{"formula": "PdMgCl6", "sg": "#146", "xc": "r2SCAN+rVV10", "decomposition energy per Cl2 released [eV per molecule]": 1.01, "mass loss as Cl2 in the first decomposition step [%]": 10.3}